First-principles data

HSE run on Si dangling bond (backed by two Si and one O) with added Br near the interface of SiO2 on Si0.75Ge0.25(001) strained to Si, 0.8 Å deep in Si₀.₇₅Ge₀.₂₅, measured from interface 2 (remark: one site in one model; the site was built around H, so may be tight; a lower structure may be missing; not checked against measurements) finished: defect passivation energy with a reservoir of Br₂ molecules and a mid-gap Fermi level in Si₀.₇₅Ge₀.₂₅ (negative for an exothermic reaction) = -0.33 eV, reaction energy of passivation by HBr with 1/2 H₂ released (negative if exothermic), EF at mid-gap of Si₀.₇₅Ge₀.₂₅ = 0.21 eV